bare (0001)-oriented ruthenium surface, surface Ru atom (bonded to 9 Ru, and to Al of the adsorbate; level with the adsorbate-free surface's top heavy atom; one of 3 alike) beside the adsorbed product of the step AlMe2* → AlMe* + Me* (earlier: AlMe3 monomer dissociates at its bond to Me), coverage 0.99 × 10¹⁴ cm⁻² by r2SCAN+rVV10 (remark: one Me had left the Al atom beforehand, which the equation doesn't show; the product may have lower forms) → shortest bond length Ru-Ru 2.57 Å, longest bond length Ru-Ru 2.85 Å, bond length Ru-Al (to the adsorbate) 2.44 Å